aqueous-phase hydrolysis of the Si-C linkage by H3O⁺ in the Si(CH3)2(OH)-CH3 cluster representing a low-κ organosilicate dielectric, 3 additional explicit water molecules, 1 M etchant, dissociative pathway; B3LYP-D4/C-PCM (remark: this method missed its lab check; probably too high, as the hydronium must stay beside the bond); Gibbs energy rise at 25 °C (between the two points that set ωB97M-V's barrier): 157.6 kJ/mol
Ge-H scission by OH⁻ (aq., Ge(SiH3)2F-H cluster for SiGe), plus 3 explicit H2O, etchant conc. 1 M, proceeding associatively; B3LYP-D4/C-PCM (remark: this method missed its lab check; ωB97M-V's barriers for Ge and SiGe are far above those from measured etch rates); Gibbs energy rise at 25 °C (between the two points that set ωB97M-V's barrier): 95.5 kJ/mol